DFT results

| formula | case | method | remark | result |
|---|---|---|---|---|
| bare amorphous Al2O3 | surface Al atom (bonded to 3 O, and to Cl of the adsorbate; 0.5 Å below the adsorbate-free surface's top heavy atom) beside intact adsorbed AlCl3, coverage 0.90 per nm² | HSE06 ΔSCF on r2SCAN+rVV10 geometries | its lab check passed, but had no case like this; one small patch, and a learned potential made the glass; partly dissociated, with a bond stretched by over 18%; its calibration, in a metal, may not carry over; a bond of the surface opens | Al 2p3/2 binding energy (referenced to the vacuum level of the adsorbate-free surface, calibrated to one measured line) 80.75 eV |
| F/AlN(0001) at θ = 0.75 F per surface Al | surface Al atom (bonded to F and 3 N; 1.7 Å below the adsorbate-free surface's top heavy atom; one of 2 alike) beside intact adsorbed WF6, surface coverage 1.00 nm⁻² | r2SCAN ΔSCF on r2SCAN+rVV10 geometries | its lab check passed, but had no case like this; the slab has an unscreened polarization field; the slab's own field lowers the top's lines by roughly 0.55 eV against the substrate's; its calibration, in a metal, may not carry over; a bond of the surface opens | Al 2p3/2 binding energy (referenced to the vacuum level of the adsorbate-free surface, calibrated to one measured line) 79.70 eV |
| bare Al(111) surface | surface Al atom (bonded to 8 Al, and to F of the adsorbate; 0.3 Å above the adsorbate-free surface's top heavy atom; one of 2 alike) beside reacted MoF6 (split into F4Mo (on Al) and 2 × F (on Al)), surface coverage 0.91 nm⁻² | r2SCAN ΔSCF on r2SCAN+rVV10 geometries | its lab check passed, but had no case like this; other products may be lower | EB(Al 2p3/2) (EF = 0, calibrated to one experimental line) 72.86 eV; aluminum 2p3/2 core-electron binding energy shift (ΔCEBE) from the same level in the substrate 0.21 eV; Al 2p3/2 BE shift from the substrate line (initial-state part only) -0.07 eV; final-state term of ΔEB(Al 2p3/2) relative to the substrate peak 0.28 eV |